First-principles data

1. ZnMg2O3 (No. 65), (0 1 0) face, film 6.4 angstroms in thickness: GW (G0W0 from PBE) calculated direct band gap 5.064 eV
2. Fe5Ge3 (Im-3m): MACE-MPA-0 (machine-learned potential) atomic volume 12.1 Å³/atom
3. MnBi2Pd3O8 (No. 2), substitutional antimony on the bismuth site (SbBi), 1 out of 4: HSE06 hybrid DFT (remark: doubtful: it includes the strain energy of another functional's geometry) energy of substitution 0.11 eV
4. In6P2As3Sb (No. 10): DFT (PBEsol) Debye characteristic temperature from elastic data 252.1 K
5. Cr3Ti2Zr2N7 (No. 160): MACE-MPA-0 (machine-learned potential) E_f -1.14 eV per atom
6. FeYF6 (No. 225), (0 0 1) face, film 8.2 angstroms in thickness: HSE06 hybrid DFT nearest-neighbor distance averaged over all atoms 1.953 angstrom, distance between the top and bottom atomic planes of the slab 8.189 angstrom, shortest interatomic contact 1.767 angstrom
7. AlHfC2 (No. 123): MGGAC calculated E_gap 0.00 eV
8. RuPt5 (P4/mmm), (110) surface, 5.8 Å film: r2SCAN meta-GGA (remark: doubtful) electronic DOS in a window of about ±0.2 eV centered on the Fermi energy 1.331 states/eV per atom
9. CrTiSr2O6 (No. 225): DFT (PBEsol) electronic DOS in a window of about ±0.4 eV centered on the Fermi energy 0.290 states/eV per atom, degree of spin polarisation around EF 97.54 %, maximum site-projected spin moment 1.625 μB
10. Ga2InTeSe2 (No. 8): r2SCAN+D3(BJ) atomic volume 28.2 Å³/atom
11. PdCoLa2C (No. 123), substitutional cadmium on the palladium site (CdPd), 1 out of 6: DFT-LDA (remark: doubtful: it includes the strain energy of another functional's geometry) energy of substitution 0.72 eV
12. Ga3Ni4Mg (No. 166), (10-10) face, film 3.6 angstroms in thickness: r2SCAN+rVV10 work function Φ 4.00 eV
13. RhTi2 (No. 63): r2SCAN meta-GGA lattice parameter a 3.112 angstrom, length of lattice vector b 13.36 angstrom, c-axis lattice parameter 4.390 angstrom
14. AuZnAg2Rh2Y6Mg6 (No. 174): TM (remark: doubtful: it includes the strain energy of another functional's geometry) enthalpy of mixing ΔH_mix from the P-6 end members Mg3Y3RhAgZn and Mg3Y3RhAgAu 2.466 meV atom⁻¹
15. alpha-Bi, cadmium substitutional (CdBi), 1 out of 32: r2SCAN meta-GGA (remark: doubtful) energy of substitution 0.79 eV
16. ordered Ga0.6Al0.4P0.4As0.6 (No. 5), substitutional germanium on the gallium site (GeGa) (next to 2 As and 2 P), 8.33% Ge doping: HSE06 hybrid DFT calculated width of the largest electronic gap close to EF 1.839 eV, calculated highest occupied to lowest unoccupied eigenvalue gap 0.000 eV
17. Ni3Nb (No. 166), (0001) face, film 12.8 angstroms in thickness: r2SCAN+rVV10 E_surf 2.61 J m-2
18. AuNb2Ta3 (No. 65): SevenNet-l3i5 (machine-learned potential) E_f 0.01 eV per atom
19. ordered Rb0.2Na0.8I (No. 12), neutral antisite iodine on the sodium sublattice (INa) (site 1 of 2), vs. pure elements, 30 atoms/cell: r2SCAN meta-GGA E_form 3.25 eV
20. CoFeTi2Sb2 (No. 115), neutral antisite cobalt on the iron sublattice (CoFe), 24-atom supercell: r2SCAN+rVV10 electronic DOS in a window of about ±0.4 eV centered on the Fermi energy 0.284 states/eV per atom, degree of spin polarisation around EF -72.32 %, net μ_spin per cell 2.998 μB, maximum site-projected spin moment 2.068 μB
21. NiV (No. 123): DFT-LDA electronic DOS in a window of about ±0.2 eV centered on the Fermi energy 0.915 states/eV per atom, mean Fermi velocity ⟨vF⟩ 3.673 10⁵ m/s
22. Sn2NbS6 (No. 148), ultrathin sheet, layer number N = 1: rMGGAC (remark: doubtful: the cells may differ in a second way, such as a distortion that only some of them made, so their differences needn't come from the stated change) work function Φ 5.93 eV
23. Hg3SeTe2 (No. 44), (0 1 0) face, film 20.3 angstroms in thickness: r2SCAN meta-GGA nearest-neighbor distance averaged over all atoms 2.725 angstrom, distance between the top and bottom atomic planes of the slab 18.66 angstrom, shortest interatomic contact 2.615 angstrom
24. Ba4ZrRu3O12 (R-3m): DFT (PBEsol) electronic DOS in a window of about ±0.4 eV centered on the Fermi energy 0.444 states/eV per atom, degree of spin polarisation around EF -22.50 %, maximum site-projected spin moment 0.750 μB